Computed values

Stillinger-Weber (force field) predicts that Hg₃Zn₂Se₂Te₃ (R3m) (uniaxial [112̄0] strain of +1.2%) has a strain energy E_s of 0.612 meV per atom and a stress along the uniaxial loading direction (positive for tension) of 0.562 GPa.
PET-OMat-S (machine-learned potential) gives NbVO₅ (Cm) (biaxial ε_∥ = +0.8%, (001) plane) a strain energy E_s of 1.711 meV per atom and a ⟨σ_∥⟩ (tension positive) of 2.460 GPa.
PET-MAD-S 1.6 (machine-learned potential) predicts that Hf₂ZrTiN₄ (Pmm2) (biaxial ε_∥ = +2%, (001) plane) has a strain energy E_s of 12.09 meV per atom and a ⟨σ_∥⟩ (tension positive) of 8.328 GPa.
PBEsol gives NaLiNb₂O₆ (R3) (biaxial ε_∥ = +2%, (112̄0) plane) a strain energy E_s of 5.389 meV per atom and a ⟨σ_∥⟩ (tension positive) of 3.799 GPa.
LDA predicts that Co₆ZnGeC₂ (P4/mmm) (biaxial ε_∥ = +0.8%, (001) plane) has a strain energy E_s of 2.080 meV per atom and a ⟨σ_∥⟩ (tension positive) of 4.244 GPa.
PET-OMAD-S (machine-learned potential) gives TaMo₂B₆ (P6/mmm) (sheared by +1.5% between the [112̄0] and [11̄00] axes) a strain energy E_s of 1.339 meV per atom and a τ of 3.283 GPa.
MACE-MPA-0 (machine-learned potential) gives BiMn₂VO₇ (Cm) (biaxial ε_∥ = -1%, (001) plane) a strain energy E_s of 1.523 meV per atom and a ⟨σ_∥⟩ (tension positive) of -1.926 GPa.
SevenNet-l3i5 (machine-learned potential) predicts that an isolated sheet of SnAsSe₃ (uniaxially strained in-plane by +4.8%, normal to a shortest lattice vector) has a strain energy E_s of 2.890 meV per atom and a uniaxial stress as force per unit width (positive for tension) of 0.270 N/m.
SevenNet-l3i5 (machine-learned potential) predicts that Sn₂GeSi₅ (Pm) (biaxial ε_∥ = +1.5%, (100) plane) has a strain energy E_s of 4.113 meV per atom and a ⟨σ_∥⟩ (tension positive) of 1.802 GPa.
PBE+D3(BJ) gives WMoSSe₃ (P3m1) (biaxial ε_∥ = +1%, (0001) plane) a strain energy E_s of 2.714 meV per atom and a ⟨σ_∥⟩ (tension positive) of 2.340 GPa.
MACE-MPA-0 (machine-learned potential) gives MnFeCo₂Ni₄ (Pmm2) (uniaxial [001] strain of +3.6%) a strain energy E_s of 8.051 meV per atom and a stress along the uniaxial loading direction (positive for tension) of 6.447 GPa.
r2SCAN gives InPb4Te5 (I4/mmm) (-2% uniaxial strain along [100]) a strain energy E_s of 2.031 meV per atom and a stress along the uniaxial loading direction (positive for tension) of -0.976 GPa.
EAM (force field) gives Fe2Co3Ni3 (Pmc21) (+3.6% shear strain between [001] and [010]) a strain energy E_s of 1.083 meV per atom and a τ of 0.910 GPa.
MACE-MPA-0 (machine-learned potential) predicts that Ti₆CN₅ (P2/m) (uniaxial [010] strain of -1.5%) has a strain energy E_s of 2.996 meV per atom and a stress along the uniaxial loading direction (positive for tension) of -6.677 GPa.
BLYP predicts that zinc-blende SnC (uniaxial [110] strain of +1.6%) has a strain energy E_s of 2.640 meV per atom and a stress along the uniaxial loading direction (positive for tension) of 2.887 GPa.
PBE gives LiGaS₂ (P3̄m1) (biaxial ε_∥ = -3%, (0001) plane) a strain energy E_s of 18.68 meV per atom and a ⟨σ_∥⟩ (tension positive) of -6.024 GPa.
GFN1-xTB (tight binding) predicts that 3R-MoS2 (R3m) (+2.4% uniaxial strain along [11-20]) (remark: doubtful: it relaxed to a cell whose proportions differ from the given one's by over 8%) has a strain energy E_s of 4.088 meV per atom and a stress along the uniaxial loading direction (positive for tension) of 2.991 GPa.
PBE gives cinnabar-type CdTe ((0001)-plane biaxial strain: +1.5%, cell clamped out of plane) (remark: doubtful) a strain energy E_s of 2.984 meV per atom.
Stillinger-Weber (force field) gives Hg5SSe4 (R3m) (+1% uniaxial strain along [0001]) a strain energy E_s of 0.536 meV per atom and a stress along the uniaxial loading direction (positive for tension) of 0.628 GPa.
PBEsol gives Ge₃Si₇ (R3m) ((010)-plane biaxial strain: +1.6%, cell clamped out of plane) a strain energy E_s of 6.900 meV per atom and a ⟨σ_∥⟩ (tension positive) of 3.219 GPa.
MACE-MPA-0 (machine-learned potential) gives Ni₆CuAl (P4/mmm) (sheared by +1.8% between the [001] and [110] axes) a strain energy E_s of 1.402 meV per atom and a τ of 2.224 GPa.
LDA predicts that 3C-SiC (F4̄3m) (uniaxial [001] strain of +2.4%) has a strain energy E_s of 5.949 meV per atom and a stress along the uniaxial loading direction (positive for tension) of 8.198 GPa.
MACE-MPA-0 (machine-learned potential) gives LaYO₃ (P3̄m1) (biaxial ε_∥ = -0.5%, (101̄0) plane) a strain energy E_s of 0.127 meV per atom and a ⟨σ_∥⟩ (tension positive) of -0.273 GPa.
r2SCAN+D3(BJ) gives Td-TaIrTe₄ (biaxial ε_∥ = -2%, (001) plane) a strain energy E_s of 9.710 meV per atom and a ⟨σ_∥⟩ (tension positive) of -3.009 GPa.